Simulation summary

a free-standing (-111) film of 6 cation layers cut from monoclinic (P21/c) HfO2, with 2 H2O taken up on each face, doped with 2 Y for Hf and 1 O vacancy per 44 Å² cell, dopants in the middle layers; PBEsol on r2SCAN+rVV10 geometries (remark: not checked against measurements); doping reaction energy (reactant: bixbyite Y2O3, by-product: monoclinic HfO2) 0.746 eV per Y
freestanding Hf0.5Zr0.5O2 membrane with (111) faces and 6 cation layers, derived from the monoclinic P21/c polymorph, Hf/Zr planar ordering, bare, 2 Y_Hf and 1 V_O per 49 Å² cell, dopants in the central layers; r2SCAN+rVV10 (remark: not checked against measurements); doping reaction energy (reactant: bixbyite Y2O3, by-product: monoclinic HfO2) 0.707 eV per Y; vacuum-level step change abs(ΔE_vac(doped) − ΔE_vac(undoped)) 0.25 eV